Simulation summary

r2SCAN meta-GGA run on Mg₄Au₂In (R3̄m, no. 166), 197Au Mössbauer spectroscopy finished: QS(Au) = 0.16 mm/s, EFG tensor eigenvalue Vzz for Au = 1.48 ×10²¹ V/m², asymmetry parameter of the electric field gradient at Au = 0.00
r2SCAN meta-GGA run on Hf₃NiIr₂Zn₂Al (Amm2, no. 38), 193Ir Mössbauer spectroscopy finished: QS(Ir) = 4.88 mm/s, EFG tensor eigenvalue Vzz for Ir = 31.6 ×10²¹ V/m², asymmetry parameter of the electric field gradient at Ir = 0.10
r2SCAN meta-GGA run on Sr6IrAu3 (P21/c), 193Ir Mössbauer spectrum finished: QS(Ir) = 0.41 mm/s, EFG tensor eigenvalue Vzz for Ir = 2.41 ×10²¹ V/m², asymmetry parameter of the electric field gradient at Ir = 0.80
r2SCAN meta-GGA run on CaIrInSn (Cmc2₁, no. 36), 193Ir Mössbauer spectroscopy finished: QS(Ir) = -1.24 mm/s, EFG tensor eigenvalue Vzz for Ir = -7.29 ×10²¹ V/m², asymmetry parameter of the electric field gradient at Ir = 0.79
r2SCAN meta-GGA run on ordered AuGa₀.₅Al₁.₅ (P4̄m2, no. 115), 197Au Mössbauer spectroscopy finished: QS(Au) = -0.26 mm/s
r2SCAN+rVV10 run on Rb₇AuO₂I₂ (Imm2, no. 44), 197Au Mössbauer spectroscopy finished: QS(Au) = -0.19 mm/s, EFG tensor eigenvalue Vzz for Au = -1.60 ×10²¹ V/m², asymmetry parameter of the electric field gradient at Au = 0.88
r2SCAN meta-GGA run on Ba2Mg4AuGe3 (P-4m2), 197Au Mössbauer spectrum finished: QS(Au) = 3.65 mm/s, EFG tensor eigenvalue Vzz for Au = 34.4 ×10²¹ V/m², asymmetry parameter of the electric field gradient at Au = 0.00
r2SCAN meta-GGA run on Ba₄AuSi₂₂ (Ama2, no. 40), 197Au Mössbauer spectroscopy finished: QS(Au) = -0.29 mm/s, EFG tensor eigenvalue Vzz for Au = -2.73 ×10²¹ V/m², asymmetry parameter of the electric field gradient at Au = 0.12
r2SCAN meta-GGA run on Y₄AuC₂Sb (P6̄m2, no. 187), 197Au Mössbauer spectroscopy finished: QS(Au) = 3.22 mm/s, EFG tensor eigenvalue Vzz for Au = 30.4 ×10²¹ V/m², asymmetry parameter of the electric field gradient at Au = 0.00
r2SCAN meta-GGA run on BaAuSi (P2₁3, no. 198), 197Au Mössbauer spectroscopy finished: QS(Au) = 4.45 mm/s, EFG tensor eigenvalue Vzz for Au = 42.0 ×10²¹ V/m², asymmetry parameter of the electric field gradient at Au = 0.00
r2SCAN meta-GGA run on Ac₂AuO₂ (I4/mmm, no. 139), 197Au Mössbauer spectroscopy finished: QS(Au) = 3.23 mm/s, EFG tensor eigenvalue Vzz for Au = 30.5 ×10²¹ V/m², asymmetry parameter of the electric field gradient at Au = 0.00
r2SCAN meta-GGA run on Hf6Ru5Ir (Immm), 193Ir Mössbauer spectrum finished: QS(Ir) = 0.28 mm/s, EFG tensor eigenvalue Vzz for Ir = 1.83 ×10²¹ V/m², asymmetry parameter of the electric field gradient at Ir = 0.06
r2SCAN+rVV10 run on Ba2AuGaTe5 (Cmc21), 197Au Mössbauer spectrum finished: QS(Au) = 3.01 mm/s, EFG tensor eigenvalue Vzz for Au = 28.3 ×10²¹ V/m², asymmetry parameter of the electric field gradient at Au = 0.15
r2SCAN meta-GGA run on Mg₂AuZn₃ (Fmmm, no. 69), 197Au Mössbauer spectroscopy finished: QS(Au) = 2.32 mm/s, EFG tensor eigenvalue Vzz for Au = 21.8 ×10²¹ V/m², asymmetry parameter of the electric field gradient at Au = 0.12
r2SCAN meta-GGA run on TaMnCoIr (Pmmm, no. 47), 193Ir Mössbauer spectroscopy finished: QS(Ir) = 2.50 mm/s, EFG tensor eigenvalue Vzz for Ir = 16.1 ×10²¹ V/m², asymmetry parameter of the electric field gradient at Ir = 0.18
r2SCAN meta-GGA run on NaIr₂Ga₂ (P4/mbm, no. 127), 193Ir Mössbauer spectroscopy finished: QS(Ir) = -5.90 mm/s, EFG tensor eigenvalue Vzz for Ir = -37.0 ×10²¹ V/m², asymmetry parameter of the electric field gradient at Ir = 0.46
r2SCAN meta-GGA run on Sr2AuN (R3m), 197Au Mössbauer spectrum finished: QS(Au) = 0.74 mm/s, EFG tensor eigenvalue Vzz for Au = 7.00 ×10²¹ V/m², asymmetry parameter of the electric field gradient at Au = 0.00
r2SCAN meta-GGA run on BaCoIrAs₂ (I4̄m2, no. 119), 193Ir Mössbauer spectroscopy finished: QS(Ir) = 1.22 mm/s, EFG tensor eigenvalue Vzz for Ir = 7.93 ×10²¹ V/m², asymmetry parameter of the electric field gradient at Ir = 0.01
r2SCAN meta-GGA run on Ca₆Ag₂AuN (P2₁/c, no. 14), 197Au Mössbauer spectroscopy finished: QS(Au) = -0.29 mm/s, EFG tensor eigenvalue Vzz for Au = -2.43 ×10²¹ V/m², asymmetry parameter of the electric field gradient at Au = 0.83
r2SCAN meta-GGA run on Mg3RhAu (Cmcm), 197Au Mössbauer spectrum finished: QS(Au) = -0.09 mm/s, EFG tensor eigenvalue Vzz for Au = -0.76 ×10²¹ V/m², asymmetry parameter of the electric field gradient at Au = 0.68
r2SCAN meta-GGA run on Sc₂VAuN (P4/mmm, no. 123), 197Au Mössbauer spectroscopy finished: QS(Au) = 1.34 mm/s, EFG tensor eigenvalue Vzz for Au = 12.4 ×10²¹ V/m², asymmetry parameter of the electric field gradient at Au = 0.30
r2SCAN meta-GGA run on MgAu₃Zn₃ (R3̄, no. 148), 197Au Mössbauer spectroscopy finished: QS(Au) = 1.89 mm/s, EFG tensor eigenvalue Vzz for Au = 17.4 ×10²¹ V/m², asymmetry parameter of the electric field gradient at Au = 0.38
r2SCAN meta-GGA run on CuAg5Au2 (Pbam), 197Au Mössbauer spectrum finished: QS(Au) = -0.60 mm/s, EFG tensor eigenvalue Vzz for Au = -5.61 ×10²¹ V/m², asymmetry parameter of the electric field gradient at Au = 0.27
r2SCAN meta-GGA run on AgBi₂IrO₆ (R3, no. 146), 193Ir Mössbauer spectroscopy finished: QS(Ir) = 0.82 mm/s, EFG tensor eigenvalue Vzz for Ir = 5.32 ×10²¹ V/m², asymmetry parameter of the electric field gradient at Ir = 0.00
r2SCAN meta-GGA run on TaNb₄Au (P2/m, no. 10), 197Au Mössbauer spectroscopy finished: QS(Au) = 0.35 mm/s, EFG tensor eigenvalue Vzz for Au = 3.11 ×10²¹ V/m², asymmetry parameter of the electric field gradient at Au = 0.59
r2SCAN meta-GGA run on Ba₈Pd₂PtAu (P2/m, no. 10), 197Au Mössbauer spectroscopy finished: QS(Au) = 1.11 mm/s, EFG tensor eigenvalue Vzz for Au = 10.3 ×10²¹ V/m², asymmetry parameter of the electric field gradient at Au = 0.31
r2SCAN meta-GGA run on YbHfIr₂ (P4/mmm, no. 123), 193Ir Mössbauer spectroscopy finished: QS(Ir) = 0.81 mm/s, EFG tensor eigenvalue Vzz for Ir = 5.23 ×10²¹ V/m², asymmetry parameter of the electric field gradient at Ir = 0.00
r2SCAN meta-GGA run on BaMgAu₂Ga (I4̄m2, no. 119), 197Au Mössbauer spectroscopy finished: QS(Au) = 1.98 mm/s, EFG tensor eigenvalue Vzz for Au = 18.6 ×10²¹ V/m², asymmetry parameter of the electric field gradient at Au = 0.16
r2SCAN meta-GGA run on Ti2NiIrCu2Al2 (P-4m2), 193Ir Mössbauer spectrum finished: QS(Ir) = 0.23 mm/s, EFG tensor eigenvalue Vzz for Ir = 1.46 ×10²¹ V/m², asymmetry parameter of the electric field gradient at Ir = 0.00
r2SCAN meta-GGA run on Nb₂FeAu (P4/mmm, no. 123), 197Au Mössbauer spectroscopy finished: QS(Au) = -1.41 mm/s, EFG tensor eigenvalue Vzz for Au = -13.3 ×10²¹ V/m², asymmetry parameter of the electric field gradient at Au = 0.18
r2SCAN meta-GGA run on Ca₃Au₂ (P4/mbm, no. 127), 197Au Mössbauer spectroscopy finished: QS(Au) = -1.04 mm/s, EFG tensor eigenvalue Vzz for Au = -8.94 ×10²¹ V/m², asymmetry parameter of the electric field gradient at Au = 0.79
r2SCAN meta-GGA run on Sr₂AuSi₂ (C2/m, no. 12), 197Au Mössbauer spectroscopy finished: QS(Au) = 5.14 mm/s, EFG tensor eigenvalue Vzz for Au = 48.5 ×10²¹ V/m², asymmetry parameter of the electric field gradient at Au = 0.04